Simulation summary

CoFeO3 (Pna2_1) was studied in DFT-r2SCAN, where its volume equals 10 Å³ per atom.

Cs15Mn2O3 (P-6) was studied in DFT-r2SCAN, where its volume equals 100 Å³ per atom.

NaMn2SbTe (I4_1md) was studied in DFT-r2SCAN, where its volume equals 28 Å³ per atom.

LuTl3B (Pm-3m) was studied in DFT-r2SCAN, where its volume equals 24 Å³ per atom.